Compound, Space group, Theory, Result
Au1 Ca1 Sb1(10-11) surface, P6_3/mmc, r2SCAN+rVV10, surface energy γ 0.8 J/m^2
Al2 Mn1 Sn1, P4/mmm, r2SCAN meta-GGA, net spin moment 1.0 μB per atom
Al5 Os8 Re2 Ta5, P4/mmm, r2SCAN meta-GGA, modulus of elasticity in shear 148 GPa; modulus of elasticity 376 GPa
B2 Fe1 Pd2, I4/mmm, "a learned potential, on a structure that the potential relaxed and DFT didn't", "volume after relaxation with a machine-learning interatomic potential instead of DFT 11.30 A^3/atom; MLFF formation energy E_form of the MLFF-optimised structure without DFT re-optimisation 0.137 eV per atom; machine-learned force field energy above the hull of competing phases (MLFF-optimised geometry, not optimised by DFT) 420 meV atom⁻¹"